crystal; system; theory; remark; binding energy of the Mo 3d5/2 photoemission line (zero at the Fermi level, calibrated using one measured line) [eV]; Mo 3d5/2 CLS relative to the substrate component [eV]
Mo(110), with half a layer of O in threefold hollows (2×1); "surface Mo atom (bonded to O and 10 Mo, and to Cl of the adsorbate; 1.1 Å below the adsorbate-free surface's top heavy atom; one of 4 alike) beside the adsorbed product of the step TiCl4 → TiCl3* + Cl*, coverage 0.89 per nm²"; RPBE ΔSCF on r2SCAN+rVV10 geometries; "its lab check passed, but had no case like this; the product may have lower forms"; 228.00; 0.10